First-principles data

1. Ru(0001) with a quarter monolayer of atomic oxygen adsorbed at hcp hollows in a (2×2) arrangement, surface Ru atom (bonded to 9 Ru, and to O of the adsorbate; 1.2 Å below the adsorbate-free surface's top heavy atom) beside the adsorbed product of the step MoO2Cl2 → MoO2Cl* + Cl*, adsorbed at a surface density of 0.99 × 10¹⁴ per cm²: RPBE ΔSCF on r²SCAN+rVV10 geometries (remark: its lab check passed, but had no case like this; the product may have lower forms) Ru 3d5/2 core-electron binding energy (CEBE) from E_F on a scale anchored to one measured line 279.95 eV, XPS chemical shift of Ru 3d5/2 from the substrate component -0.05 eV
2. pristine RuAl(110), surface Ru atom (bonded to 6 Al and 4 Ru, and to F of the adsorbate; level with the adsorbate-free surface's top heavy atom) beside reacted ClF3 (split into Cl (on Al and Ru), F (on Al and Ru) and 2 × F (on Al)), adsorbed at a surface density of 1.00 × 10¹⁴ per cm²: RPBE ΔSCF on r²SCAN+rVV10 geometries (remark: its lab check passed, but had no case like this; its calibration, in a metal, may not carry over; other products may be lower) Ru 3d5/2 core-electron binding energy (CEBE) from E_F on a scale anchored to one measured line 278.52 eV